Simulation summary

r²SCAN gives a pair made of a Si-on-Hf substitution and an O self-interstitial in monoclinic hafnium(IV) oxide (charge -2, at a 3-fold site of O, C1 symmetry, local vibrational mode: the highest of 3, mainly a stretch of O-Si) (remark: its lab check passed, but had no case like this) a harmonic vibrational frequency of 972 cm-1, a harmonic vibrational frequency with silicon-30 substituted for the defect's silicon-28 atom of 967 cm-1 and a ¹⁸O-labelled mode wavenumber in the harmonic approximation (label replacing one ¹⁶O at 1.64 Å from the Si of the defect) of 938 cm-1.
GGA-PBEsol gives the band of the Ge-Si stretch of SiH2 bonded to C and Ge (one mode per cell) at the reacting site after the step SiH3CH3(g) → SiH2CH3* + H* (at neighbouring atoms of two dimers in one row (bare Si and bare Ge)) on clean Si(001)-(2×1) surface (2.4 nm² supercell) (remark: the product may have lower forms) a harmonic frequency of 339 cm-1.
PBEsol at r2SCAN's lattice gives an interstitial H atom in 4H-carborundum (4H polytype, charge +1, Cs symmetry, local vibrational mode: the highest of 3, mainly a stretch of C-H) a harmonic vibrational frequency of 2597 cm-1.
r²SCAN predicts that a pair made of a S-on-O substitution and an interstitial H atom in alpha-quartz silicon(IV) oxide (charge -1, C1 symmetry, local vibrational mode: the only one, mainly a stretch of Si-H) has a harmonic vibrational frequency of 2234 cm-1, a harmonic frequency with the defect's H replaced by D of 1602 cm-1 and a harmonic frequency with one ²⁸Si atom 1.48 Å from the defect's H replaced by ³⁰Si of 2233 cm-1.
PBEsol at r2SCAN's lattice predicts that a pair made of an O-on-F substitution and the F vacancy in cubic calcium difluoride (charge 0, C2v symmetry, local vibrational mode: the 2nd highest of 3) (remark: may lie within the host's longitudinal optical band) has a harmonic vibrational frequency of 443 cm-1.
RPBE at r2SCAN's lattice gives a pair made of a C-on-O substitution and a Si-on-Zr substitution in monoclinic zirconium(IV) oxide (space group No. 14) (charge +2, at a 3-fold site of O, C1 symmetry, local vibrational mode: the highest of 2) (remark: its lab check passed, but had no case like this) a harmonic vibrational frequency of 1013 cm-1.
GGA-PBEsol predicts that the band of the N-H stretch of hydrogen-bonded NH2 bonded to Al (one mode per cell) at the reacting site after the step N-H* + HfCl4 → N-HfCl3* + HCl on AlN(10-10) passivated with one NH₂ group on every outermost Al and one H atom on every outermost N (0.9 nm² supercell) (remark: the product may have lower forms) has a harmonic frequency of 3176 cm-1.
HSE06 at r2SCAN's lattice gives a pair made of a C-on-Al substitution and an O self-interstitial in sapphire (aluminum(III) oxide) (charge -3, C1 symmetry, local vibrational mode: the 3rd highest of 3) (remark: its lab check passed, but had no case like this) a harmonic vibrational frequency of 1023 cm-1.
GGA-PBEsol gives the band of the scissor of NH2 bonded to Si (one mode per cell) at the reacting site before the step N-HfCl3* + NH3 → N-HfCl2(NH2)* + HCl (earlier: HfCl4 binds at N-H and loses Cl as HCl) on β-Si₃N₄(0001) surface terminated with 6.0 NH₂ and 6.0 NH per nm² (1.5 nm² supercell) (remark: such values missed their lab check in r2SCAN+rVV10) a harmonic frequency of 1475 cm-1.
RPBE at r2SCAN's lattice predicts that a pair made of an Y-on-Zr substitution and an interstitial H atom in ordered Hf₀.₅Zr₀.₅O₂ (space group No. 7) (polar orthorhombic phase, Hf and Zr in alternate (001) planes, charge -2, C1 symmetry, local vibrational mode: the 2nd highest of 3) has a harmonic vibrational frequency (96-site supercell, single k-point) of 1238 cm-1.
r2SCAN+rVV10 predicts that the band of the N-C stretch of CH3 bonded to N (mixed with the C-C stretch of CH3 bonded to C; skeletal bend at Hf bonded to three N and O; the lower in wavenumber of 2 such; one mode per cell) at the reacting site after the step O-H* + Hf(NEtMe)4 → O-Hf(NEtMe)3* + HNEtMe on OH/H-terminated Ge(100)-(2×1) (one of each per dimer, all OH on the same side of the dimer row) (1.3 nm² supercell) (remark: the product may have lower forms) has a harmonic frequency of 1029 cm-1.